DFT results

Task: estimate the revPBE result for K2Mo3O10 [C2/c] (remark: it relaxed far from the starting structure).
Answer: electronic contribution to the dielectric constant 2.84

Task: estimate the rev-vdW-DF2 result for CsIO3 [R3m].
Answer: E_form -1.1 eV atom⁻¹
Measurements on CsIO3 (phase not stated) find a formation enthalpy of -526.3 kJ/mol (298 K).